Computed values

We ran DD-r²SCAN on interstitial Fe in diamond-cubic Ge [Fd-3m] (in its lowest form at each charge) and found that its relaxation volume in charge state +1 with the Fermi level at the valence band maximum is 9.2 Å³, its charge-state +1 relaxation volume, Fermi level pinned to the conduction band edge is 17.0 Å³, its dΔE_f/dε for (001) in-plane biaxial strain (positive in tension), q = +1, εF = 0 at the VBM is -55 meV/%, its minimum ∂E_form/∂ε over orientations, uniaxial tension along [110] with lateral relaxation, charge state +1, Fermi level at Ev is -31 meV/% and its max. dE_f/dε over orientations (uniaxial stress ∥ [110], tensile ε > 0, q = +1, EF = E_VBM) is -23 meV/%.
When the reaction Ge(GeH3)3-GeH3 + HF2⁻ (Ge-Ge cleavage, aqueous, Ge cluster model) (explicit solvation by 3 extra waters, 1 molar etchant, direct channel, not via an adduct) is calculated with PBE0-D3(BJ)/SMD//B3LYP-D4 (remark: this method missed its lab check), the Gibbs free energy of the reactant complex relative to the separated reactants at 25 °C is 29.4 kJ/mol, the relative Gibbs energy ΔG of the intermediate (bond cleaved, incoming group bound to the central atom, 25 °C, separated reactants as zero) is 162.7 kJ/mol, the G(TS2, 2 H transfers) − G(separated reactants) at 25 °C is 175.8 kJ/mol and the G_rel of the product complex (25 °C, reference: infinitely separated reactants) is 70.3 kJ/mol.
When a Ga atom (bonded to 6 O; 2.42 Å from the defect) at interstitial H (charge -1; as a hydroxyl; nearest metals Ga at 2.4 Å, In at 2.4 Å, Zn at 2.5 Å, Zn at 2.7 Å and In at 3.1 Å) in non-crystalline In–Ga–Zn oxide with [In]:[Ga]:[Zn] = 2:2:1 is calculated with r2SCAN meta-GGA (remark: such values missed their lab check; a learned potential made the glass; metals trap two of the electrons, and in HSE06 such forms are almost never as stable as charge +1; includes a lasting rearrangement of the glass), the ⁷¹Ga QCC (C_Q) is 9.1 MHz and the quadrupolar asymmetry parameter ηQ is 0.85.
We ran ωB97X-D3(BJ) on gaseous SiF2Br⁻ (singlet, anion of: bromodifluorosilyl radical) and found that its ZPVE is 0.154 eV.
We ran HISS on a V_C center in 4H-CSi (quasi-cubic C site, spin moment 0 μB in charge state +2 and 1 μB in charge state +1) (remark: this method missed its lab check) and found that its trap level Et − Ev (+/2+) is 2.03 eV and its trap depth Ec − Et (+/2+) is 1.65 eV.
We ran r²SCAN+rVV10 on wurtzite GaN with Ti on 18.8% of the cation sites and compensating vacancies on 6.25% of the cation sites (stress-free, one quasi-random Ga36Ti9N48 cell, uniform polarization reversal through the layered hexagonal structure) and found that its average anion displacement relative to the cations is 1.227 Å and its effective charge of an anion over its travel is -3.05 e.
When a surface O atom (bonded to H and Ga, and to Zr of the adsorbate; 0.7 Å below the adsorbate-free surface's top heavy atom) beside intact adsorbed ZrCl4 on amorphous InGaZnO4 with 6.9 OH per nm² (coverage 0.86 per nm²) is calculated with r²SCAN ΔSCF on r²SCAN+rVV10 geometries (remark: its lab check passed, but had no case like this; one small patch, and a learned potential made the glass; the surface is metastable, as it has a lower form; a bond of the surface opens), the BE(O 1s) relative to E_vac of the surface prior to adsorption (single-line experimental calibration) is 536.76 eV, the O 1s core-level shift with respect to the substrate line is 2.22 eV, the O 1s core-level shift excluding final-state screening, relative to the same line of the substrate is 0.93 eV and the final-state contribution to the O 1s core-level shift relative to the substrate peak is 1.29 eV.
We ran ωB97M-V/SMD//B3LYP-D4 on the aqueous-phase reaction between NH3 and Ge(OH)2(GeH3)2 forming GeH4 and Ge(OH)2(NH2)(GeH3) (pure water as a continuum only, non-dissociated solutes at 1 mol/L) (remark: checked against only a few measurements) and found that its reaction free energy at 25 °C is 4.7 kJ/mol and its Eel(products) − Eel(reactants) is 14.3 kJ/mol.
When anatase TiO2 with 2 Y for Ti and 1 W for Ti in 8 formula units (lowest arrangement found, stress-free, space group P1, the ideal anatase cell's axes a ≤ b) is calculated with DFT-LDA (remark: the same calculation in PBEsol on the r2SCAN+rVV10 structure missed its lab check; the anatase cell is partly reconstructed), the electronic dielectric constant along a is 5.52, the optical dielectric constant along the b axis is 5.84 and the high-frequency relative permittivity parallel to the c axis is 5.06.
We ran a collision-limit estimate on ωB97M(2)//PBE0-D3(BJ) on the gas-phase reaction Al(NiPr2)3 → Al(NiPr2)2 + NiPr2 (remark: not checked against measurements) and found that its upper-limit estimate of log10(k∞ / s⁻¹) at T = 200 °C is -18.6, its upper-limit estimate of log10(k∞ / s⁻¹) at T = 300 °C is -11.6 and its upper-limit estimate of log10(k∞ / s⁻¹) at T = 400 °C is -6.7.
We ran ωB97M-V//r²SCAN+rVV10 on the reaction Mo(CO)6 → Mo(CO)5* + CO at a full inhibitor layer of butanal (bound by butanal → C4H8O*; 0.9 per nm²) on amorphous Si3N4 with 4.3 NH2 and 4.3 NH per nm² (1.16 nm² cell) (remark: not checked against measurements; its edge-sharing tetrahedra may be unusually reactive; one patch of a glass that a learned potential made; the slab has a lower form) and found that its transition-state energy referenced to the reactants at infinite separation is 0.55 eV, its reaction barrier from the adsorbed state is 1.21 eV, its change in transition-state energy on inhibition, inhibited minus uninhibited, most favourable site on each surface is -0.02 eV, its reaction energy from the separated reactants to the adsorbed products is -0.14 eV and its ΔE, separated reactants → separated products is 0.01 eV.
When (cyclopentadienyl)tris(dimethylamido)hafnium adsorbed on a full inhibitor layer of (dimethylamino)trimethylsilane (bound by SiMe3(NMe2) + H* → SiC3H9* + C2H7N; 2.8 per nm²) on amorphous SiO2 with 4.1 OH per nm² (1.45 nm² cell, gas at 10 Pa) is calculated with transition-state theory on rev-vdW-DF2//r²SCAN+rVV10 (remark: not checked against measurements; one patch of a glass that a learned potential made; the slab has a lower form; with estimated vibrations), the common logarithm of the fraction of sites occupied by the intact molecule at equilibrium at 250 °C, disregarding reactions is -11.0.
When tetragonal SnO2 (P42/mnm) with 4.17% of the Sn atoms replaced by P (1.1×10²¹ cm⁻³) (neutral dopants on a regular lattice, r2SCAN cell of the dopant-free crystal, SOC off) is calculated with HSE06 on r²SCAN geometries (remark: not checked against measurements), the shift of the lowest VBM sublevel (doped − undoped) is -0.314 eV, the spectral weight of the lowest VBM-derived level is 9 %, the change in energy with doping of the next-to-lowest level arising from valence band edge splitting is 0.108 eV and the spectral weight (SW) of the second lowest of the levels split from the top of the valence band is 86 %.
When a Na_Ga center in β-Ga2O3 [C2/m, monoclinic] (4i Wyckoff site, 6 O neighbours, mean distance 1.99 Å) is calculated with r²SCAN with HSE06 band edges + a polaron self-interaction correction, the zero-phonon line (ZPL) for electron capture at q = -1 is 2.30 eV, the Franck–Condon relaxation energy on electron trapping by the -1 charge state is 1.07 eV, the mean energy of the phonons coupled to electron capture by a center of charge -1 is 55 meV, the lower bound on the Huang–Rhys factor S for electron capture in charge state -1 is 19.4, the classical activation energy for non-radiative electron capture by a centre of charge -1 is 0.35 eV and the PL FWHM (300 K, electron capture, initial charge -1) is 0.64 eV.
We ran scalar-relativistic LDA on an isolated pair of neutral Si and In atoms (lowest electronic state found, relative to the separate atoms) (remark: not checked against measurements) and found that its potential energy of interaction with the atoms 0.6 Å apart is 738.5 eV, its potential energy of interaction with the atoms 0.7 Å apart is 455.3 eV, its potential energy of interaction with the atoms 0.8 Å apart is 280.1 eV, its potential energy of interaction with the atoms 0.9 Å apart is 171.2 eV, its potential energy of interaction with the atoms 1 Å apart is 106.3 eV and its potential energy of interaction with the atoms 1.1 Å apart is 67.65 eV.
We ran r²SCAN+rVV10 on the reaction GeH4(g) → GeH3* + H* (dissociative adsorption) at two neighbouring rebonded atoms at a step's foot (bare Si and bare Si) on clean stepped Si(001)-2×1 with rebonded SB steps (cell cross-section 4.73 nm² parallel to the surface) (remark: this method missed its lab check on barriers; the steps were kept buckled, though a level form with spins is lower in some methods) and found that its apparent barrier referenced to separated reactants is -0.32 eV.
When an In atom (neighbours O at 2.10, 2.14, 2.16, 2.31, 2.37 and 2.38 Å; nearest metal In at 3.34 Å; 4.77 Å from the defect) at an O vacancy (charge +1; the missing O was bonded to 3 In and 1 Ga; nearest metals Ga at 1.7 Å, In at 2.2 Å, In at 2.5 Å, In at 2.9 Å and In at 3.4 Å) in non-crystalline In–Ga–Zn oxide with [In]:[Ga]:[Zn] = 3:1:1 is calculated with LAK on r²SCAN geometries (remark: not checked against measurements; a learned potential made the glass; the isotropic part lacks core polarization; this form is never the stable one in HSE06), the isotropic part of the ¹¹⁵In hyperfine tensor is 48.7 MHz, the smallest-magnitude principal value of the ¹¹⁵In hyperfine tensor is 46.7 MHz, the intermediate-magnitude principal value of the ¹¹⁵In hyperfine tensor is 47.1 MHz and the principal hyperfine parameter Aii of ¹¹⁵In (largest in magnitude) is 52.3 MHz.
When the ligand transfer F* + BCl3 → Cl* + BFCl2, which hands Cl to a top Al atom (originally bonded to 6 F; already with 1 Cl in place of as many F) on 6-fold site of α-AlF3(01-12) (simulation cell with a 1.92 nm² cross-section parallel to the surface) is calculated with r²SCAN+rVV10, the zero-point vibrational energy correction to the adsorption energy before reaction is 0.05 eV.
When the reaction Ru(tmm)(CO)* → Ru(CO)* + tmm* on Al-terminated RuAl(100) (tmm: trimethylenemethane) is calculated with harmonic transition-state theory on rev-vdW-DF2 (remark: this method missed its lab check on barriers; DFT didn't follow the whole path; an earlier saddle may be higher), the log10(kf/s⁻¹) at 200 °C is 2.0, the log10(kf/s⁻¹) at 300 °C is 3.7, the log10(kf/s⁻¹) at 400 °C is 4.9 and the log₁₀(k_−1/s⁻¹), reverse step, per site with θ = 1 for each reacting adsorbate, T = 300 °C is 3.9.
When t-ZrO2 (P42/nmc) (film constrained in plane to the (001) net of the polar phase, biaxially strained by 0%, in its own energetically favored orientation) is calculated with r²SCAN+rVV10 (remark: not checked against measurements), the pseudocubic short-axis length is 5.061 Å, the median of the three pseudocubic lattice parameters is 5.078 Å and the longest pseudocubic lattice parameter is 5.271 Å.
When the reaction O-H* + Hf(NMe2)4 → O-Hf(NMe2)3* + HNMe2 (Hf(NMe2)4 = tetrakis(dimethylamido)hafnium) at a full inhibitor layer of ethanol (bound by EtOH + OH* → C2H5O* + H2O; 4.7 per nm²), less one molecule per cell, on amorphous Ta2O5 with 4.7 OH per nm² (1.27 nm² cell, gas at 10 Pa) is calculated with transition-state theory on rev-vdW-DF2//r²SCAN+rVV10 (remark: not checked against measurements; an upper limit; one patch of a glass that a learned potential made; the slab has a lower form; with estimated vibrations), the log10 of the reactive sticking probability at 250 °C is 0.0.
We ran transition-state theory on r²SCAN+rVV10 on the reaction RuO4 → RuO4* (between the inhibitors) at a full inhibitor layer of 1,2,4-triazole (bound by triazole → C2H2N3* + ½ H2; 5.4 per nm²) on clean Cu(111) surface (1.48 nm² periodic slab, gas held at 10 Pa) (remark: not checked against measurements; from a constrained structure, not a true saddle; the inhibitors move aside, over an unknown barrier; the top may be a constrained point on the way into the layer; with estimated vibrations) and found that its Arrhenius activation energy for reaction from the adsorbed state (250 °C) is 0.26 eV, its log10 of the pre-exponential factor for the reaction from the adsorbed state in s⁻¹ at 250 °C is 12.1, its decadic logarithm of the rate coefficient in s⁻¹ for reaction out of the adsorbed state at 250 °C is 9.6 and its log10 of the reactive sticking probability at 250 °C is -2.3.
We ran PBE0-D3(BJ)//ωB97X-D3(BJ) on gaseous Mo(CF3)Cl5 (name: pentachloro(trifluoromethyl)molybdenum) (remark: not checked against measurements) and found that its first vertical ionization energy is 10.10 eV, its AIE (cation rearranges) is 7.03 eV, its E(neutral) − E(anion) with both at the neutral equilibrium geometry is 4.17 eV, its adiabatic electron affinity (EA_a) is 4.49 eV and its vertical photodetachment energy of the anion is 4.64 eV.
We ran r²SCAN on r²SCAN+rVV10 geometries on the reaction Si-C + NH3 → Si-NH2 + H-C of one molecule with one Si-C bond in H-free amorphous silicon oxycarbide with 9 at.% C (Si42C10O64 model) (r(Si–C) = 1.94 Å, one bond selected for low ETS, attacked Si CN = 3 (O) + 1 (C), leaving C CN = 4 (Si), θ(Si–C–Si) = 106°/110°/114° to this bond) (remark: barely checked against measurements; the glass is a bond-switching model; probably about 0.2 eV too low, to judge by coupled cluster on molecules) and found that its transition state energy ETS (referenced to the free gas and pristine glass) is 0.45 eV and its ETS − E(lowest state of the molecule beside the bond) is 0.96 eV.